{"compound": "BaAg3Ge", "space_group": "I4mm", "system": "on the lattice of BaAg3Pb", "method": "hybrid DFT (HSE06)", "remark": "without LO-TO splitting", "highest zone-center phonon [cm⁻¹]": 139}
{"compound": "chalcopyrite SnZnN2", "system": "(001) biaxial strain, ε = +1%", "method": "AM05", "remark": "without LO-TO splitting", "highest zone-center phonon [cm⁻¹]": 619}
{"compound": "NbVP2", "space_group": "P-3m1", "method": "PET-OMat-S (machine-learned potential)", "remark": "without LO-TO splitting", "highest zone-center phonon [cm⁻¹]": 431}
{"compound": "CrB-type YSi", "method": "optPBE-vdW", "remark": "without LO-TO splitting", "highest zone-center phonon [cm⁻¹]": 320}
{"compound": "Be2MgSeS2", "space_group": "Cc", "system": "+2.4% strain applied along the [001] axis", "method": "DFT (r2SCAN)", "remark": "without LO-TO splitting", "highest zone-center phonon [cm⁻¹]": 548}
{"compound": "BiSnAu", "space_group": "F-43m", "method": "DFT (PBEsol)", "remark": "without LO-TO splitting", "highest zone-center phonon [cm⁻¹]": 95}
{"compound": "ZrRuTe", "space_group": "F-43m", "system": "+2.4% uniaxial strain along [111]", "method": "PET-OMat-S (machine-learned potential)", "remark": "without LO-TO splitting", "highest zone-center phonon [cm⁻¹]": 203}
{"compound": "Na2InYI6", "space_group": "R3", "system": "on the lattice of Na2InBiI6", "method": "PET-OMAD-S (machine-learned potential)", "remark": "without LO-TO splitting", "highest zone-center phonon [cm⁻¹]": 157}
{"compound": "NiSrGe", "space_group": "P4/nmm", "method": "DFT (PBEsol)", "remark": "without LO-TO splitting", "highest zone-center phonon [cm⁻¹]": 225}
{"compound": "HgZn3Se4", "space_group": "R3m", "method": "PET-OMat-S (machine-learned potential)", "remark": "without LO-TO splitting", "highest zone-center phonon [cm⁻¹]": 220}
{"compound": "MoSi5C6", "space_group": "P3m1", "method": "PET-MAD-S 1.6 (machine-learned potential)", "remark": "without LO-TO splitting", "highest zone-center phonon [cm⁻¹]": 875}
{"compound": "TiHfCo4Si4", "space_group": "Cmmm", "method": "MACE-MPA-0 (machine-learned potential)", "remark": "without LO-TO splitting", "highest zone-center phonon [cm⁻¹]": 485}